* bare amorphous Al2O3, surface Al atom (bonded to 5 O; 2.4 Å below the adsorbate-free surface's top heavy atom) beside reacted AlMe3 (split into C2H6Al (on Al and O) and CH3 (on Al)), coverage 0.90 per nm²: HSE06 ΔSCF on r2SCAN+rVV10 geometries (remark: its lab check passed, but had no case like this; one small patch, and a learned potential made the glass; other products may be lower) Al 2p3/2 CLS relative to the substrate component 0.00 eV